Calculated properties

Within r2SCAN, La2CoPd3As4 in #115 is found to have a minimum palladium–arsenic bond distance d_min of 2.50 Å, a minimum cobalt–arsenic bond distance d_min of 2.54 Å and a minimum lanthanum–cobalt bond distance d_min of 3.30 Å.
ZrTi2Ni3PdAs4 in #6 was studied in r2SCAN, where its minimum nickel–arsenic bond distance d_min equals 2.32 Å, its minimum palladium–arsenic bond distance d_min equals 2.47 Å, its minimum titanium–arsenic bond distance d_min equals 2.48 Å and its minimum zirconium–arsenic bond distance d_min equals 2.67 Å.